crystal  symmetry  method  bulk modulus [GPa]
Li2GeSiS4  Fmm2  PET-OMat-S (machine-learned potential)  35
Ag4Ge2S2Te3Se  P1  r²SCAN  46
VFeCoZn  F-43m  PBEsol  235
Hf2VMo2  R-3m  PET-MAD-S 1.6 (machine-learned potential)  157